DFT results

Formula & Method & Remark & Vibrational specific heat (harmonic, T = 100 K) [J/g·K] & Vibrational specific heat (harmonic, T = 150 K) [J/g·K] & Vibrational specific heat (harmonic, T = 200 K) [J/g·K] & Vibrational specific heat (harmonic, T = 250 K) [J/g·K] & Vibrational specific heat (harmonic, T = 300 K) [J/g·K] & Vibrational specific heat (harmonic, T = 400 K) [J/g·K] \\
\hline
Ni$_{61}$Ta$_{29}$Si$_{10}$ glass & r²SCAN & a learned potential made the glass & 0.160 & 0.207 & 0.232 & 0.245 & 0.253 & 0.262 \\
amorphous Si69Y31 oxynitride with 50% N & r²SCAN+rVV10 & a learned potential made the glass & 0.196 & 0.313 & 0.413 & 0.496 & 0.563 & 0.663 \\